Calculated properties

According to r2SCAN, MnBiO3 [R3c, rhombohedral] has a V/N of 12 Å^3/atom.

At the r2SCAN level, Zr5N4Se4 [P2/m, monoclinic] shows an E_form of -1.8 eV/atom.

At the r2SCAN level, K7Ni2Cl4F7 [I4/mmm] shows a maximum local magnetic moment of 1.68 μB, a saturation magnetic polarisation J_s of 0.00 T and an E(lowest non-FM order) − E(FM) of -74 meV per magnetic atom.

At the r2SCAN+rVV10 level, PbRb3Sb3 [Cm, monoclinic] shows a V/N of 41 Å^3/atom.

At the r2SCAN+D4 level, RhO2H [Pna2_1, orthorhombic] shows a magnetization M of 0.0 μB per atom.

At the PBE level, BeSO4 [C2221] shows an E_form of -1.8 eV/atom. When BeSO4 (tetragonal, I-4) is measured, the formation enthalpy is -1200.8 kJ/mol, or -2.0742 eV/atom (298 K).

According to r2SCAN+rVV10, SnGa2BaTe6 [P1, triclinic] has a magnetization M of 0.0 μB per atom.

According to r2SCAN, GdAuZn2 [Fm-3m] has a shear modulus of 32 GPa and a Young's modulus of 85 GPa.